First-principles data

cesium hexahydroperoxostannate in P3̄, no. 147 | r2SCAN+rVV10 | Pugh's ductility index (B/G) 2.01 | longitudinal acoustic velocity 3.53 km/s | shear sound velocity 1.93 km/s | average sound speed v_avg 2.15 km/s | characteristic Debye temperature Θ 282 K | lower limit of lattice thermal conductivity 0.80 W/m·K
Ru₂VIn in P4/mmm, no. 123 | r2SCAN (remark: metallic, and in good metals electrons carry most of the heat) | Pugh's ductility index (B/G) 2.37 | longitudinal acoustic velocity 5.75 km/s | shear sound velocity 2.99 km/s | average sound speed v_avg 3.34 km/s | characteristic Debye temperature Θ 404 K | lower limit of lattice thermal conductivity 1.1 W/m·K